Task: estimate the r2SCAN with spin–orbit coupling result for negative charge carriers (e⁻) in CuZn$_2$AlS$_4$ (copper zinc aluminum sulfide) (space group I-42m, tetragonal).
Answer: maximum PF/τ at 600 K with a Seebeck coefficient of at least 100 μV/K in magnitude 5.2 ×10¹⁰ W/(m K² s) and maximum PF/τ at 900 K with a Seebeck coefficient of at least 100 μV/K in magnitude 12 ×10¹⁰ W/(m K² s)

Q: What does HSE06 hybrid DFT give for BP (space group R-3m, rhombohedral)?
A: The high-frequency dielectric constant ε$_∞$ is 8.83, the index of refraction is 2.97, the linear birefringence is 0.095, the sub-bandgap reflectance is 0.247 and the electronic polarizability α$_e$ is 4.05 Å³ per formula unit.
In experiments on BP (F-43m), the refractive index is 3.25 (at 589 nm). In experiments on BP (zincblende, F-43m), the electronic permittivity is 8.6.

Task: estimate the r2SCAN+U result for CaCrO$_5$As (space group C2/c, monoclinic).
Answer: rms atomic displacement of calcium per Cartesian direction at 0 K 0.051 Å, rms atomic displacement of chromium per Cartesian direction at 0 K 0.037 Å, rms atomic displacement of arsenic per Cartesian direction at 0 K 0.034 Å and rms atomic displacement of oxygen per Cartesian direction at 0 K 0.056 Å

Q: What does HSE06 with spin–orbit coupling give for BaSrBi2O6 (space group P21)?
A: The undoped Seebeck coefficient along the best-conducting direction at 600 K is -355 μV/K, the undoped Seebeck coefficient along the best-conducting direction at 900 K is -260 μV/K, the 600 K undoped thermopower along the axis of second-highest σ is -62 μV/K, the 900 K undoped thermopower along the axis of second-highest σ is -65 μV/K, the undoped Seebeck coefficient along the third-best conducting direction at 600 K is -646 μV/K and the undoped Seebeck coefficient along the third-best conducting direction at 900 K is -378 μV/K.

Task: estimate the r2SCAN+U result for NiLa$_2$O$_3$F$_2$ (space group Cccm, orthorhombic) (remark: has imaginary modes; without LO-TO splitting).
Answer: highest phonon wavenumber at q = 0 (without LO–TO splitting) 583 cm⁻¹

Q: What does r2SCAN meta-GGA give for Ga$_2$S$_3$ (gallium sulfide) (space group Imm2, orthorhombic) (at 600 kelvin)?
A: The κ$_L$ along a in a single 100 nm grain is 6.7 W/(m·K), the lattice thermal conductivity κ$_L$ of an individual 100 nm crystallite along the b axis is 3.0 W/(m·K) and the κ$_L$ along c in a single 100 nm grain is 2.5 W/(m·K).

Task: estimate the r2SCAN meta-GGA result for B2AsP (space group P-4m2).
Answer: rms atomic displacement of boron per Cartesian direction at 0 K 0.052 Å, rms atomic displacement of arsenic per Cartesian direction at 0 K 0.033 Å and rms atomic displacement of phosphorus per Cartesian direction at 0 K 0.040 Å

Task: estimate the r2SCAN meta-GGA result for YMg$_2$Pd$_5$ intermetallic (space group I4/mmm, tetragonal).
Answer: ω$_p$ 4.5 eV, Fermi velocity v$_F$ (rms) 0.67 ×10⁶ m/s, logarithmic average phonon frequency ω$_{log}$ 14 meV, ħω̄_2 18 meV, product λ⟨ω²⟩ of electron-phonon coupling strength and mean-square phonon energy 45 meV² and phonon energy at 50% of the integrated e-ph coupling strength λ 14 meV